At the DFT-r2SCAN level, ZrSc2Te2 in I4/mmm, No. 139 shows a mass per unit volume of 5.28 g/cm^3, an energy relative to the most stable decomposition products of 159 meV atom⁻¹, an E_coh of 4.57 eV per atom and a density of states at the Fermi energy of 0.75 per eV per atom.
At the Boltzmann equation in the hybrid HSE06 level, Ge2Se in Cmmm, No. 65 (temperature: 300) shows a HSE06-BTE average phonon linewidth normalized by frequency at 300 K of 0.76 % and a HSE06 BTE fraction of phonon thermal conductivity arising from intermode tunneling at 300 K of 1.21 %.
According to DFT-r2SCAN, AlLiSiS4 in I222, No. 23 has a mass per unit volume of 1.98 g/cm^3 and an E_coh of 4.19 eV per atom.
At the DFT-HSE06 level, InIrS3 in R-3 (temperature: 300) shows a BTE-calculated κ_latt in the direction of easiest heat flow at 300 K (DFT-HSE06) of 10.17 W/m·K, an orientation-averaged phonon thermal conductivity at 300 K excluding phonon-isotope scattering (BTE with the HSE06 hybrid functional) of 8.88 W/m·K, a four-phonon scattering fraction for heat-carrying phonons at 300 K (BTE, HSE06) of 7.5 %, a MFP below which phonons contribute 50% of κ_lat at 300 K (HSE06, BTE) of 95.0 nm, a κL along a at 300 K (HSE06, BTE) of 10.17 W/m·K and a bb component of the lattice thermal conductivity tensor at 300 K (BTE with HSE06 force constants) of 10.17 W/m·K.
At the r2SCAN+U level, Pt2CuCaO6 in C2/m, No. 12 shows a formation enthalpy of -1.30 eV per atom.
At the r2SCAN+rVV10 level, Al2HgTe4 in Pc, No. 7 shows a computed E_gap of 1.56 eV.
At the DFT-r2SCAN level, CdZn2(CN2)3 in F222 shows a formation enthalpy of -0.08 eV per atom.
At the Boltzmann equation in PET-MAD, on a structure that the potential relaxed and DFT didn't level, W24HfO50 in P3, No. 143 (temperature: 300, grain: 50) shows a direction-averaged κL for 50 nm grains at 300 K from the phonon BTE with an MLIP of 3.96 W/m·K.
At the DFT-r2SCAN level, Al8Si15As9 in P-4m2, No. 115 shows an atomic volume of 21.5 Å³/atom.
According to DFT-HSE06, beta-GaLiO2 has a computed Eg^dir of 5.09 eV. Measurements on GaLiO2 (Pna21) find a band gap of 5.2 eV.
According to DFT-r2SCAN, Ti8Li5O16 in P-42m, No. 111 has a formation enthalpy of -3.00 eV per atom.
At the DFT-r2SCAN level, GaRa3N3 in P2_1/c, No. 14 shows a computed E_gap of 0.98 eV.